Simulation summary

* HgZn2CdSeTe3 (Cm): sX-LDA computed minimum direct band gap 0.920 eV
* Sn2MgS3 (I4/mmm): PET-OMAD-S (machine-learned potential) formation energy -0.76 eV/atom
* SrCaAl (P4/nmm), on the lattice of SrCaZn: HSEsol computed band gap 0.00 eV
* AlB2P3 (P3m1), 5 GPa: GGA-PBEsol (remark: doubtful) intrinsic resistivity at 300 K 98.3 micro-ohm cm
* Sr4ZnIn (P4/mmm), -2.4% uniaxial strain along [001]: GGA-PBEsol lowest optical-branch frequency at the BZ center (negative for an imaginary mode) 37.72 cm-1
* GaAl3P3As (Pm): PET-OMAD-S (machine-learned potential) (remark: without LO-TO splitting) highest-frequency Γ mode without LO–TO splitting 424 cm-1
* SrPtO3 (Cmcm): PET-OMAD-S (machine-learned potential) (remark: without LO-TO splitting) highest-frequency Γ mode without LO–TO splitting 621 cm-1
* InLiSSe (I212121), [100] axis strained by +3%, remaining dimensions unchanged: r²SCAN (remark: without LO-TO splitting) highest-frequency Γ mode without LO–TO splitting 331 cm-1
* K5PS (P4/mmm): SOGGA (remark: doubtful) ε_s 15.7
* Sn2ZnCa3 (P4/mmm): HSE computed band gap 0.00 eV
* Zn2AgCa2 (Immm): vdW-DF-cx atomic volume 22.0 Å³ per atom
* CdZnMg2Se4 (I-4): vdW-DF-C09 θ_D^el 213.0 K
* cubic CaZrF6 (Fm-3m), +0.8% biaxial strain in the (001) plane: GGA-PBEsol lowest optical-branch frequency at the BZ center (negative for an imaginary mode) 42.78 cm-1, ⟨ε_∞⟩ 1.978, long-wavelength refractive index n_∞ averaged over polarisation directions 1.406, refractive index difference n_e − n_o 0.000
* Zn2BeTe3 (P3m1), 1.5 GPa: HSE (remark: without LO-TO splitting) highest-frequency Γ mode without LO–TO splitting 485 cm-1
* Ca3Sr2Ba (P4/mmm): GGA-PBEsol atomic volume 46.8 Å³ per atom
* Bi2BeK2Cs2 (R-3m): r²SCAN (remark: without LO-TO splitting) highest-frequency Γ mode without LO–TO splitting 666 cm-1